Calculated properties

[DFT (PBEsol)] rhodium ditelluride (RhTe2) [Pnnm], (100)-oriented surface, 10.8 Å thick layer: DOS within ~0.2 eV of E_F = 0.798 states/eV per atom
[DFT (PBEsol)] zinc oxide (ZnO), (10-10)-oriented surface, 11.2 Å thick layer: surface formation energy = 1.00 J/m2
[GFN1-xTB (tight binding)] Ga4Al2P2As3Sb [Cm]: longitudinal wave speed c_L in a polycrystal = 4.827 km s⁻¹, polycrystalline shear wave velocity = 2.582 km s⁻¹, Debye characteristic temperature from elastic data = 300.1 K
[DFT (PBE)] cubic rubidium sulfide, neutral vacant rubidium site (Va_Rb), supercell size: 24 atoms: total spin magnetic moment of the cell = 1 μ_B, highest spin magnetic moment among all atomic sites = 0.076 μ_B